Task: estimate the r2SCAN ΔSCF on r2SCAN+rVV10 geometries result for a C atom (in C6H18N3Sn; bonded to 3 H and N; one of 6 alike) of the adsorbed product of the step O-H* + Sn(NMe2)4 → O-Sn(NMe2)3* + HNMe2 on hydroxylated α-cristobalite SiO₂(101) (single silanols, 4.9 OH/nm²) (at a coverage of 0.61/nm²) (remark: not checked against measurements; the product may have lower forms).
Answer: C 1s core-electron binding energy shift (ΔCEBE) relative to C attached to 3 H and one N in gaseous Sn(N(CH3)2)4 0.44 eV, initial-state contribution to ΔEB(C 1s), referenced to the C site with one N and 3 H neighbors in Sn[N(CH3)2]4(g) 1.15 eV and final-state (screening) part of the C 1s shift (relative to C bonded to 3 H and N in gaseous Sn(NMe2)4) -0.71 eV

Task: estimate the r2SCAN ΔSCF on r2SCAN+rVV10 geometries result for a C atom (in C2H5; bonded to 2 H and C, and to 2 Mo of the surface) of reacted AlEt3 (split into C4H10Al (on O) and C2H5 (on Mo)) on Mo(110)-(2×1) with 0.5 ML of O in threefold hollow sites (at a coverage of 0.89/nm²) (remark: not checked against measurements; other products may be lower).
Answer: core-level C 1s binding-energy shift (relative to C bonded to 2 H, C and Al in gaseous AlEt3, after adding the adsorbate-free surface's work function) -0.73 eV, initial-state part of the C 1s shift (relative to C bonded to 2 H, C and Al in gaseous AlEt3, after adding the adsorbate-free surface's work function) 2.13 eV and final-state (screening) part of the C 1s shift (relative to C bonded to 2 H, C and Al in gaseous AlEt3, after adding the adsorbate-free surface's work function) -2.86 eV

Q: What does r2SCAN ΔSCF on r2SCAN+rVV10 geometries give for a C atom (bonded to H and 2 C; one of 5 alike) of intact adsorbed aniline on non-crystalline HfO₂ carrying 6.7 fluorine atoms per nm² of surface (at a coverage of 0.84/nm²) (remark: not checked against measurements; one small patch, and a learned potential made the glass; the surface is metastable, as it has a lower form)?
A: The core-level C 1s binding-energy shift (relative to C bonded to H and 2 C in gaseous aniline, 1.39 and 1.39 Å from its heavy neighbours) is 0.66 eV, the initial-state part of the C 1s shift (relative to C bonded to H and 2 C in gaseous aniline, 1.39 and 1.39 Å from its heavy neighbours) is 1.72 eV and the final-state (screening) part of the C 1s shift (relative to C bonded to H and 2 C in gaseous aniline, 1.39 and 1.39 Å from its heavy neighbours) is -1.06 eV.

Q: What does RPBE ΔSCF on r2SCAN+rVV10 geometries give for a C atom (in CH3; bonded to 3 H, and to 3 Ru of the surface; one of 2 alike) of reacted AlMe3 (split into CH3Al (on Ru) and 2 × CH3 (on Ru)) on adsorbate-free Ru(0001) (at a coverage of 0.99/nm²) (remark: not checked against measurements; other products may be lower)?
A: The chemical shift of the carbon 1s binding energy relative to carbon bound to 3 H and Al in vapour-phase trimethylaluminium, after adding the work function that the surface has before adsorption is -0.32 eV.

Task: estimate the HSE06 ΔSCF on r2SCAN+rVV10 geometries result for a C atom (in C9H24HfN3; bonded to 3 H and N; one of 3 alike) of the adsorbed product of the step O-H* + Hf(NEtMe)4 → O-Hf(NEtMe)3* + HNEtMe on hydroxylated α-Al₂O₃(0001) (15.3 bridging OH/nm²) (at a coverage of 0.73/nm²) (remark: not checked against measurements; the product may have lower forms).
Answer: C 1s CLS (reference: C bound to 3 H and 1 N in gas-phase TEMAHf) -1.48 eV